First-principles data

Ag6 Au5 Cu1 (No. 71), (001) facet, 18.1 Å film
functional: PBEsol
work function: 4.80 eV

KAu3Sn3 (Pmmn), (010) surface, 11.5 Å film
functional: HSE06
work function: 4.04 eV

Ge1 Mg1 Sr1 (No. 62), (100) facet, 15.5 Å film
functional: HISS
remark: doubtful: it includes the strain energy of another functional's geometry
surface energy: 1.17 J/m²

Si2 V1 (No. 139), lead atom occupying a silicon lattice site, 1 in 18
functional: r²SCAN
lattice constant a: 3.163 Å
lattice constant c: 7.852 Å
mean distance from the doped site to its 10 nearest neighbours: 2.689 Å
change in volume per atom: 4.280 %

Cr1 Mo1 Nb1 (No. 74)
functional: rSCAN
theoretical band gap: 0.00 eV

La3 Sc1 Sn12 (No. 123), neutral interstitial nitrogen atom, 32-atom cell
functional: LDA
remark: doubtful
density of states within about 0.4 eV of the Fermi level: 0.548 states/eV per atom

Mo3 Nb1 S4 Se4 (No. 25)
functional: HSE06+D3(BJ)
density of states within about 0.4 eV of the Fermi level: 0.261 states/eV per atom

Ca1 Rh1 Sn2, (001) thin film, about 15 Å thick, with Ga for the outermost Sn
functional: rVV10
work function: 4.19 eV